formula	symmetry	case	functional	remark	result
orthorhombic AlIn₅P₄Sb₂	Pmm2, orthorhombic	-	r²SCAN	-	calculated widest gap near the Fermi level 0.454 eV; calculated gap between filled and empty levels 0.454 eV
tetragonal Pd₈In intermetallic	I4/mmm, tetragonal	-	r²SCAN	-	density of states within about 0.2 eV of the Fermi level 1.094 states/eV per atom
monoclinic tantalum molybdenum selenide TaMo₃Se₈	Pm, monoclinic	Bi(Mo) (site 3 of 3), 1 out of 6	r²SCAN	-	density of states within about 0.4 eV of the Fermi level 0.360 states/eV per atom
Ta5Ru	P4/mmm	(110) surface, 6.8 Å film	MS-PBEl	-	work function 4.5 eV
TiAgAl2	I-4m2	-	r²SCAN	-	lattice constant a 3.903 Å; lattice constant c 8.504 Å; density 5.375 g/cm³; mean distance to the nearest neighbour 2.760 Å; shortest distance between two atoms 2.760 Å
hexagonal Ir₃Ni intermetallic	P6̄m2, hexagonal	(112̄0) facet, 8.1 Å slab	MS-B86bl	doubtful: it includes the strain energy of another functional's geometry	surface energy 3.0 J/m²
hexagonal barium nickelate (BaNiO₃)	P6₃mc, hexagonal	Ir(Ni), 1 out of 6	HSE06	-	calculated gap between filled and empty levels 1.839 eV; net spin moment of the cell 1 μB; largest spin moment on one atom 0.610 μB
tetragonal TiRu₃Al₂ intermetallic	P4/mmm, tetragonal	neutral Ti(Al), supercell size: 24 atoms, reference: pure elements	HSE06	doubtful: it includes the strain energy of another functional's geometry	defect formation energy -0.7 eV